Formula & System & Method & Remark & Lattice thermal conductivity at 300 K (free paths limited by boundaries to 20 nm) [W/(m K)] & Lattice thermal conductivity at 300 K (free paths limited by boundaries to 100 nm) [W/(m K)] & Lattice thermal conductivity at 300 K (free paths limited by boundaries to 1000 nm) [W/(m K)] \\
\hline
β-SiC & Zr$_{C}$, q = +2, Zr relaxed off-site to a vacancy–interstitial-like geometry, no electron–phonon scattering, defect density 1e20 cm⁻³ & HSE06 (partly with r2SCAN force constants) + T-matrix and Boltzmann transport & the same calculation in r2SCAN missed its lab check on dopants that give free carriers; the defect's scattering is probably a little low; may not be converged in the phonon mesh; from a small supercell, whose images affect the defect strongly & 23.9 & 42.7 & 65.0 \\